Computed values

1. orthorhombic AgRb₂Se₄Ta (space group Fddd): HSE computed E_g^dir 2.96 eV
2. monoclinic ILaP (space group P2₁/c): HSE computed E_g^dir 1.92 eV